Calculated properties

crystal	space group	system	functional	remark	E<sub>surf</sub> [J/m2]
BaPdInGa(11-20) slab	#160	4.5 Å thick layer	r²SCAN	-	0.70
In<sub>3</sub>AlN<sub>3</sub>P(11-20) slab	#156	8.9 Å thick layer	GGA-PBEsol	-	0.60
InAl<sub>3</sub>As<sub>3</sub>Sb(11-20) slab	#160	8.4 Å thick layer	GGA-PBEsol	-	0.61
ScHfCu(110) slab	#107	11.1 Å thick layer	GGA-PBEsol	-	1.52
Pd<sub>2</sub>In(100) slab	#62	8.4 Å thick layer	WC	doubtful: it includes the strain energy of another functional's geometry	1.43
Au<sub>8</sub>ZnAl<sub>2</sub>(100) slab	#2	9.0 Å thick layer	SOGGA	doubtful: it includes the strain energy of another functional's geometry	1.21
YHf2N3	P-3m1	(11-20) surface, 6.5 Å film	GGA-PBEsol	-	2.79
Lu<sub>2</sub>Te<sub>3</sub> (lutetium sesquitelluride)	#148	(11-20) surface, 7.3 Å thick layer	GGA-PBEsol	-	0.53
MgSn<sub>5</sub>(10-10) slab	#189	9.8 Å thick layer	r²SCAN	-	0.24
ZrAgAl(100) slab	#107	10.6 Å thick layer	HSE	doubtful: it includes the strain energy of another functional's geometry	1.81
half-Heusler HfPtPb	F-43m	(110) surface, 9.1 Å film	HISS	doubtful: it includes the strain energy of another functional's geometry	1.76
CsPbBiCl6	P312	(11-20) surface, 14.6 Å film	GGA-PBEsol	-	0.15
Sc<sub>2</sub>ZnAl<sub>2</sub>(100) slab	#127	13.1 Å thick layer	r²SCAN	-	1.56
V<sub>2</sub>Ru<sub>3</sub>Ge<sub>2</sub>(11-20) slab	#160	6.2 Å thick layer	HSE	doubtful: it includes the strain energy of another functional's geometry	2.46
LuLaO2	R-3m	(11-20) surface, 8.4 Å film	GGA-PBEsol	-	1.54
ScGa(100) slab	#63	11.9 Å thick layer	HSE	doubtful: it includes the strain energy of another functional's geometry	1.66
ScRuIn(10-10) slab	#189	10.9 Å thick layer	HSE	doubtful: it includes the strain energy of another functional's geometry	1.45
Sr<sub>3</sub>Ga<sub>4</sub>(010) slab	#71	9.4 Å thick layer	GGA-PBEsol	-	0.79
RbMnVCl<sub>6</sub>(11-20) slab	#149	12.6 Å thick layer	LDA	doubtful: it includes the strain energy of another functional's geometry	0.36
ZrPd<sub>2</sub>Ag(110) slab	#123	7.3 Å thick layer	vdW-DF-cx	doubtful: it includes the strain energy of another functional's geometry	1.71
K<sub>2</sub>IrO<sub>4</sub>(001) slab	#12	17.4 Å thick layer	r2SCAN+D3(BJ)	doubtful: it includes the strain energy of another functional's geometry	0.57
NaAgIn<sub>2</sub>Te<sub>4</sub>(100) slab	#121	16.0 Å thick layer	r2SCAN+rVV10	-	0.63
BaIr<sub>4</sub>Ge<sub>6</sub>(001) slab	#121	4.5 Å thick layer	r2SCAN+rVV10+SOC	-	1.50
Cd<sub>4</sub>ZnSTe<sub>4</sub>(100) slab	#44	4.4 Å thick layer	vdW-DF3-opt1	doubtful: it includes the strain energy of another functional's geometry	0.33